With DFT (r2SCAN), we obtain for C on Si's site next to a vacancy of Si in alpha-quartz SiO2 in P3221 (charge 0, C1 symmetry, local vibrational mode: the 4th highest of 5, in a phonon gap) (remark: may depend on the cell's size and k-points; may lie within the host's longitudinal optical band) a modal KE fraction (O neighbour, 1.39 Å from defect C) of 0.06, a modal KE fraction (O neighbour, 1.38 Å from defect C) of 0.06, a fractional contribution of a nearby silicon atom to the kinetic energy of the mode (2nd highest of 3 such contributions) of 0.04 and a normalised kinetic energy distribution (KED) weight of the Si atom contributing 3rd most to the mode out of 3 nearby of 0.03.
Calculations on a C-for-As substitution in CuAu-I ordered In$_{0.5}$Ga$_{0.5}$As in P$\bar{4}$m2, No. 115 (In and Ga in alternate (001) planes (the real alloy is mostly random), charge -1, C2v symmetry, local vibrational mode: the 2nd highest of 3) with DFT (r2SCAN) yield a fraction of the mode's kinetic energy localized on the defect's C atom of 0.94 and an inclination to the c axis of the motion of the carbon atom in the defect of 0 degrees.
With DFT (r2SCAN), we obtain for N on O's site next to interstitial H in beta-Ga2O3 in C2/m (charge 0, at a 3-fold site of O, Cs symmetry, local vibrational mode: the 2nd highest of 3, a bend or wag of H across its bond to N) a fraction of the mode's kinetic energy localized on the defect's H atom of 0.94 and a fraction of the mode's kinetic energy localized on the defect's N atom of 0.05.
Calculations on a defect pair of a Mg-for-Ga substitution and a H interstitial defect in wurtzite GaN in P6$_3$mc, No. 186 (charge 0, Cs symmetry, local vibrational mode: the 2nd highest of 4, a bend or wag of H across its bond to N) with DFT (r2SCAN) yield a fraction of the mode's kinetic energy localized on the defect's H atom of 0.97 and an inclination to the c axis of the motion of the hydrogen atom in the defect of 19 degrees.
With DFT (r2SCAN), we obtain for a defect pair of a N interstitial defect and an O interstitial defect in 4H-SiC (4H polytype, charge -1, Cs symmetry, local vibrational mode: the 2nd highest of 5) a fraction of the mode's kinetic energy localized on the defect's N atom of 0.46, a fraction of the mode's kinetic energy on a C atom 1.42 Å from the defect's N atom of 0.34, a fraction of the mode's kinetic energy localized on the defect's O atom of 0.08, a fraction of the mode's kinetic energy on a Si atom 1.69 Å from the defect's N atom of 0.05 and an inclination to the c axis of the motion of the nitrogen atom in the defect of 24 degrees.
Calculations on a defect pair of a S-for-O substitution and a H interstitial defect in monoclinic HfO$_2$ (charge +1, at a 3-fold site of O, C1 symmetry, local vibrational mode: the 2nd highest of 2, a bend or wag of H across its bond to O) with DFT (r2SCAN) yield a fraction of the mode's kinetic energy localized on the defect's H atom of 0.86 and a modal KE fraction (O neighbour, 0.97 Å from defect H) of 0.08.
Calculations on a defect pair of a N-for-O substitution and an In vacancy in bixbyite In$_2$O$_3$ (charge +2, C1 symmetry, local vibrational mode: the 2nd highest of 3 found about its light atoms, an asymmetric O-N-O stretch) with DFT (r2SCAN) (remark: the defect has a further local mode, which wasn't calculated) yield a fraction of the mode's kinetic energy localized on the defect's N atom of 0.65, a modal KE fraction (O neighbour, 1.27 Å from defect N) of 0.27, a modal KE fraction (O neighbour, 1.25 Å from defect N) of 0.08 and a displacement angle θ relative to ⟨110⟩ (defect N) of 10 degrees.
With DFT (r2SCAN), we obtain for Si on Hf's site next to interstitial H in HfSiO4 in I41/amd (charge -1, C1 symmetry, local vibrational mode: the highest of 4, mainly a stretch of Si-H) a fraction of the mode's kinetic energy localized on the defect's H atom of 0.96, a fraction of the mode's kinetic energy localized on the defect's Si atom of 0.04 and an inclination to the c axis of the motion of the hydrogen atom in the defect of 68 degrees.
With DFT (r2SCAN), we obtain for a defect pair of a Hf-for-Zr substitution and a H interstitial defect in baddeleyite (ZrO$_2$) (charge +1, C1 symmetry, local vibrational mode: the highest of 2, mainly a stretch of O-H) a fraction of the mode's kinetic energy localized on the defect's H atom of 0.94 and a modal KE fraction (O neighbour, 0.98 Å from defect H) of 0.06.
Calculations on interstitial C next to interstitial N in diamond cubic Si in Fd-3m (charge 0, Cs symmetry, local vibrational mode: the 6th highest of 6, mostly of atoms other than the defect's N and C) with DFT (r2SCAN) yield a fraction of the mode's kinetic energy on a Si atom 1.77 Å from the defect's N atom of 0.24, a fraction of the mode's kinetic energy on a Si atom 1.74 Å from the defect's N atom of 0.24, a fraction of the mode's kinetic energy on a nearby Si atom (largest contribution among 4 such atoms) of 0.10, a fractional contribution of a nearby silicon atom to the kinetic energy of the mode (2nd highest of 4 such contributions) of 0.10, a normalised kinetic energy distribution (KED) weight of the Si atom contributing 3rd most to the mode out of 4 nearby of 0.09 and a squared amplitude of the normalised mass-weighted eigenvector on a nearby Si atom (4th largest value among 4 such atoms) of 0.09.
With DFT (r2SCAN), we obtain for a defect pair of a C-for-Al substitution and a Cl-for-O substitution in corundum (Al$_2$O$_3$) (charge +2, C1 symmetry, local vibrational mode: the 2nd highest of 3) a fraction of the mode's kinetic energy localized on the defect's C atom of 0.74, a proportion of the vibrational mode's kinetic energy carried by an O neighbour 1.29 Å away from the C of the defect (greater share of 2 such neighbours) of 0.12, a kinetic energy distribution (KED) fraction for the more weakly contributing of 2 O atoms located 1.29 Å from the defect C of 0.12 and an inclination to the c axis of the motion of the carbon atom in the defect of 90 degrees.
Calculations on interstitial F next to interstitial H in InGaZnO4 in P2/m (Ga and Zn ordered in rows, charge 0, C1 symmetry, local vibrational mode: the 4th highest of 6, mostly of atoms other than the defect's H and F) with DFT (r2SCAN) yield a proportion of the vibrational mode's kinetic energy carried by an O neighbour 2.31 Å away from the F of the defect (greater share of 2 such neighbours) of 0.77, a fraction of the mode's kinetic energy localized on the defect's F atom of 0.08 and a kinetic energy distribution (KED) fraction for the more weakly contributing of 2 O atoms located 2.31 Å from the defect F of 0.04.
Calculations on a defect pair of a C-for-N substitution and a C-for-Si substitution in β-Si$_3$N$_4$ (charge +1, C1 symmetry, local vibrational mode: the highest of 4, in a phonon gap) with DFT (r2SCAN) (remark: the structure may be metastable in r2SCAN) yield a modal KE fraction (N neighbour, 1.49 Å from defect C) of 0.02.
Calculations on a defect pair of a S-for-As substitution and a Si-for-As substitution in cubic GaAs (charge 0, Cs symmetry, local vibrational mode: the 3rd highest of 3, mainly a stretch of Ga-Si) with DFT (r2SCAN) yield a fraction of the mode's kinetic energy localized on the defect's Si atom of 0.78, a fraction of the mode's kinetic energy on a Ga atom 2.39 Å from the defect's Si atom of 0.14, a fraction of the mode's kinetic energy on a Ga atom 2.37 Å from the defect's Si atom of 0.06 and a displacement angle θ relative to ⟨111⟩ (defect Si) of 17 degrees.
Calculations on a defect pair of a P-for-Se substitution and a Se vacancy in 2H-WSe$_2$ (2H polytype, at the measured lattice, charge 0, C3v symmetry, local vibrational mode: the 2nd highest of 2, 2-fold degenerate) with DFT (r2SCAN) yield a fraction of the mode's kinetic energy localized on the defect's P atom of 0.89, a kinetic energy fraction of the mode localised on the largest contributor of the 3 W neighbours at 2.35 Å from the defect P of 0.04, a squared amplitude of the normalized mass-weighted eigenvector on a W atom 2.35 Å from the defect P, 2nd largest of 3 such values of 0.04 and a 3rd largest fractional contribution to the mode kinetic energy among the 3 W neighbors 2.35 Å away from the P of the defect of 0.03.
Calculations on a defect pair of an Y-for-Zr substitution and a H interstitial defect in ordered Hf$_{0.5}$Zr$_{0.5}$O$_2$ in Pc, No. 7 (polar orthorhombic phase, Hf and Zr in alternate (001) planes, charge 0, C1 symmetry, local vibrational mode: the highest of 3, mainly a stretch of O-H) with DFT (r2SCAN) yield a fraction of the mode's kinetic energy localized on the defect's H atom of 0.94 and a modal KE fraction (O neighbour, 0.97 Å from defect H) of 0.06.